Within r²SCAN+rVV10, a surface N atom (bonded to 4 Ta, and to Si of the adsorbate; 0.4 Å above the adsorbate-free surface's top heavy atom) beside reacted SiMe3(NMe2) (split into C3H9Si (on N) and C2H6N (on Ta)) on uncovered, distorted (100) face of TaN in its cubic phase (surface coverage 0.65 nm⁻²) (remark: the thin slab distorts; the surface is metastable, as it has a lower form; other products may be lower) is found to have a shortest N-Ta bond distance of 2.21 Å, a longest N–Ta bond of 2.38 Å and a N(surface)-Si(adsorbate) bond distance of 1.77 Å.